DFT results

With DFT (r2SCAN), we obtain for UNi2P2 [I4/mmm] (+2.25% uniaxial strain along [110], other dimensions held) a net magnetic moment μ of 0.49 Bohr magnetons per atom.

With DFT (LDA), we obtain for C3H5N9 [P-1, No. 2] a theoretical Eg^dir of 3.327 eV.

With mBJ, we obtain for Ag2S3Si [Cmc21, No. 36] an electron effective mass m* of 0.34 m0.

With CHGNet 0.3.0 (machine-learned potential), we obtain for HfIr2Sc [P42/mmc, No. 131] (uniaxial [100] strain of +2.4%) a mean atomic volume of 17.4 Å³ per atom.

Calculations on Hg3Se4Te2Zn3 [P3m1, No. 156] (+1% biaxial strain parallel to (0001)) with DFT-PBEsol yield a strain energy of 1.226 meV atom⁻¹ and a mean in-plane stress σ∥ (positive = tensile) of 0.865 GPa.

Calculations on Hf2RuV [P4/mmm, No. 123] (using the Hf2TaRu cell parameters) with DFT (r2SCAN) yield a B0 of 124 GPa.

With HSE06+D3(BJ), we obtain for As6Ga2Sb3Sc [P3m1, No. 156] a theoretical band gap of 0.00 eV.

With PET-OMat-S (machine-learned potential), we obtain for Al4Fe2IrRh [P4/mmm, No. 123] (remark: without LO-TO splitting) a top zone-centre optical mode of 373 1/cm.

With hybrid DFT (HSE06), we obtain for O10SSeSn2 [C2, No. 5] (pressure: 3 GPa) a theoretical Eg^dir of 4.474 eV.

Calculations on AlIrSrTi [F-43m, No. 216] with DFT (LDA) yield a frequency of the lowest Γ-point optical mode (negative values denote imaginary frequencies) of 126.3 1/cm.

Calculations on ZrNbC2 [P-6m2] (at 5 GPa) with DFT-PBEsol yield a mean atomic volume of 11.5 Å³ per atom.

With TASK, we obtain for C6H14F2N2O10Sn2 [P-1, No. 2] (remark: doubtful) an electron effective mass m* of 3.62 m0.